* TcRe3C2 (space group No. 187): r²SCAN net magnetization 0.00 μB/atom
* Nb3Sn2O9 (space group No. 197): r²SCAN net magnetization 0.07 μB/atom
* Nb4CN2 (space group No. 139): PBEsol net magnetization 0.00 μB/atom
* YCa3S4 (space group No. 47): r²SCAN net magnetization 0.00 μB/atom